First-principles data

At the DFT-PBEsol level, AlSc$_{2}$InN$_{4}$ [P-4m2] (-0.75% biaxial strain in the (001) plane) shows a ΔE vs. the undeformed cell of 0.609 meV per atom and a direction-averaged in-plane stress σ$_{ip}$ (positive for tension) of -0.916 GPa. According to DFT-PBEsol, HfZrSi2O8 [I-4m2] (+2% biaxial strain in the (110) plane, other dimensions held) (remark: doubtful) has a ΔE vs. the undeformed cell of 13.24 meV per atom. According to EAM (force field), Cu4Al3 [C2/m] (+1% biaxial strain in the (001) plane) has a ΔE vs. the undeformed cell of 1.189 meV per atom and a direction-averaged in-plane stress σ$_{ip}$ (positive for tension) of 1.470 GPa. At the PET-OMAD-S (machine-learned potential) level, AlBN$_{2}$ [P3m1] (-2% biaxial strain in the (0001) plane) shows a ΔE vs. the undeformed cell of 12.62 meV per atom and a direction-averaged in-plane stress σ$_{ip}$ (positive for tension) of -12.79 GPa. At the DFT-PBE level, Ru4Ge3Si [R3] (-1.5% biaxial strain in the (0001) plane) shows a ΔE vs. the undeformed cell of 8.091 meV per atom and a direction-averaged in-plane stress σ$_{ip}$ (positive for tension) of -5.995 GPa. According to MACE-MPA-0 (machine-learned potential), lautite (CuAsS) [Pnma] (+2.25% biaxial strain in the (001) plane, other dimensions held) has a ΔE vs. the undeformed cell of 7.235 meV per atom and a direction-averaged in-plane stress σ$_{ip}$ (positive for tension) of 2.469 GPa. At the GFN1-xTB (tight binding) level, W$_{7}$Ta [P2/m] (-2.25% uniaxial strain along [001], other dimensions held) shows a ΔE vs. the undeformed cell of 14.67 meV per atom and a uniaxial normal stress (compression negative) of -13.51 GPa. At the MACE-MPA-0 (machine-learned potential) level, AlGaF6 [R-3] (+0.75% biaxial strain in the (0001) plane) shows a ΔE vs. the undeformed cell of 0.182 meV per atom and a direction-averaged in-plane stress σ$_{ip}$ (positive for tension) of 0.318 GPa. At the EAM (force field) level, Mo$_{5}$W$_{3}$ [C2] (+1.2% biaxial strain in the (001) plane) shows a ΔE vs. the undeformed cell of 6.897 meV per atom and a direction-averaged in-plane stress σ$_{ip}$ (positive for tension) of 5.762 GPa. According to PET-MAD-S 1.6 (machine-learned potential), rhombohedral perovskite cesium germanium tribromide (+1.5% shear strain between [0001] and [11-20]) has a ΔE vs. the undeformed cell of 0.248 meV per atom and a shear stress σ$_{s}$ of 0.136 GPa. According to DFT-PBE, Zn$_{5}$SSe$_{2}$Te$_{2}$ [R3m] (+2.4% uniaxial strain along [11-20], other dimensions held) has a ΔE vs. the undeformed cell of 3.564 meV per atom and a uniaxial normal stress (compression negative) of 2.004 GPa. According to PET-MAD-S 1.6 (machine-learned potential), Ir$_{4}$InLiO$_{8}$ [F-43m] (-1% biaxial strain in the (001) plane) has a ΔE vs. the undeformed cell of 1.373 meV per atom and a direction-averaged in-plane stress σ$_{ip}$ (positive for tension) of -1.804 GPa.